Computed values

With r2SCAN + SOC, we obtain for electron transport in monoclinic CaSO4·2H2O in C2/c a Seebeck coefficient (1e+18 cm⁻³ doping, 900 K) of -559 uV/K, a Seebeck coefficient (1e+19 cm⁻³ doping, 900 K) of -362 uV/K and a Seebeck coefficient (1e+20 cm⁻³ doping, 900 K) of -176 uV/K.
With r2SCAN + SOC, we obtain for electron transport in orthorhombic Sr2BN2Cl in Pnma a Seebeck coefficient (1e+18 cm⁻³ doping, 900 K) of -529 uV/K, a Seebeck coefficient (1e+19 cm⁻³ doping, 900 K) of -333 uV/K and a Seebeck coefficient (1e+20 cm⁻³ doping, 900 K) of -153 uV/K.
With HSE06 + SOC, we obtain for electron transport in orthorhombic In2CaS4 in Cccm a Seebeck coefficient (1e+18 cm⁻³ doping, 900 K) of -636 uV/K, a Seebeck coefficient (1e+19 cm⁻³ doping, 900 K) of -440 uV/K, a Seebeck coefficient (1e+20 cm⁻³ doping, 900 K) of -259 uV/K and a Seebeck coefficient (1e+21 cm⁻³ doping, 900 K) of -100 uV/K.
With r2SCAN + SOC, we obtain for electrons in Ca5P8 in C2/m a Seebeck coefficient (1e+18 cm⁻³ doping, 900 K) of -678 uV/K, a Seebeck coefficient (1e+19 cm⁻³ doping, 900 K) of -481 uV/K, a Seebeck coefficient (1e+20 cm⁻³ doping, 900 K) of -285 uV/K and a Seebeck coefficient (1e+21 cm⁻³ doping, 900 K) of -104 uV/K.
With r2SCAN + SOC, we obtain for hole carriers in tetragonal ZrSiS in P4/nmm (remark: The undoped crystal's own electrons and holes change the coefficient by 10 μV/K or more up to 10²⁰ per cm³ at 300 K, up to 10²¹ at 600 K and up to 10²¹ at 900 K, and the second set's often at heavier doping and lower temperature too. Those values hang on the overlap, and on giving electrons and holes the same relaxation time. r2SCAN can close a real gap) a Seebeck coefficient (1e+18 cm⁻³ doping, 900 K) of 20 uV/K, a Seebeck coefficient (1e+19 cm⁻³ doping, 900 K) of 21 uV/K, a Seebeck coefficient (1e+20 cm⁻³ doping, 900 K) of 27 uV/K and a Seebeck coefficient (1e+21 cm⁻³ doping, 900 K) of 58 uV/K.
Calculations on electron transport in orthorhombic AlNaP2S6 in Fdd2 with r2SCAN + SOC yield a Seebeck coefficient (1e+18 cm⁻³ doping, 900 K) of -659 uV/K, a Seebeck coefficient (1e+19 cm⁻³ doping, 900 K) of -461 uV/K, a Seebeck coefficient (1e+20 cm⁻³ doping, 900 K) of -264 uV/K and a Seebeck coefficient (1e+21 cm⁻³ doping, 900 K) of -79 uV/K.
With HSE06 + SOC, we obtain for hole carriers in barite-type RbClO4 (remark: The holes are so heavy that they may hop rather than move in bands, which the calculation assumes) a Seebeck coefficient (1e+18 cm⁻³ doping, 900 K) of 932 uV/K, a Seebeck coefficient (1e+19 cm⁻³ doping, 900 K) of 734 uV/K, a Seebeck coefficient (1e+20 cm⁻³ doping, 900 K) of 535 uV/K and a Seebeck coefficient (1e+21 cm⁻³ doping, 900 K) of 337 uV/K.
Calculations on holes in FeGa3 in P42/mnm with HSE06 + SOC yield a Seebeck coefficient (1e+18 cm⁻³ doping, 900 K) of 324 uV/K, a Seebeck coefficient (1e+19 cm⁻³ doping, 900 K) of 525 uV/K, a Seebeck coefficient (1e+20 cm⁻³ doping, 900 K) of 343 uV/K and a Seebeck coefficient (1e+21 cm⁻³ doping, 900 K) of 158 uV/K.
Calculations on hole carriers in wurtzite-derived TiZnN2 with r2SCAN + SOC yield a Seebeck coefficient (1e+18 cm⁻³ doping, 900 K) of 830 uV/K, a Seebeck coefficient (1e+19 cm⁻³ doping, 900 K) of 631 uV/K, a Seebeck coefficient (1e+20 cm⁻³ doping, 900 K) of 433 uV/K and a Seebeck coefficient (1e+21 cm⁻³ doping, 900 K) of 240 uV/K.
With HSE06 + SOC, we obtain for hole carriers in orthorhombic SnTiO4 in Cmmm a Seebeck coefficient (1e+18 cm⁻³ doping, 900 K) of 709 uV/K, a Seebeck coefficient (1e+19 cm⁻³ doping, 900 K) of 512 uV/K, a Seebeck coefficient (1e+20 cm⁻³ doping, 900 K) of 316 uV/K and a Seebeck coefficient (1e+21 cm⁻³ doping, 900 K) of 145 uV/K.
Calculations on holes in Ba2SrBN3 in P4/mmm with r2SCAN + SOC (remark: The undoped crystal's own electrons and holes change the coefficient by 10 μV/K or more up to 10¹⁸ per cm³ at 900 K, and the second set's often at heavier doping and lower temperature too. Those values hang on the gap, and on giving electrons and holes the same relaxation time. r2SCAN usually makes a gap too narrow. HSE06 gives these bands a gap of 1.80 eV) yield a Seebeck coefficient (1e+18 cm⁻³ doping, 900 K) of 733 uV/K, a Seebeck coefficient (1e+19 cm⁻³ doping, 900 K) of 586 uV/K, a Seebeck coefficient (1e+20 cm⁻³ doping, 900 K) of 390 uV/K and a Seebeck coefficient (1e+21 cm⁻³ doping, 900 K) of 199 uV/K.
With r2SCAN + SOC, we obtain for electron transport in tetragonal Ba2SeO5 in I4mm a Seebeck coefficient (1e+18 cm⁻³ doping, 900 K) of -589 uV/K, a Seebeck coefficient (1e+19 cm⁻³ doping, 900 K) of -392 uV/K, a Seebeck coefficient (1e+20 cm⁻³ doping, 900 K) of -204 uV/K and a Seebeck coefficient (1e+21 cm⁻³ doping, 900 K) of -69 uV/K.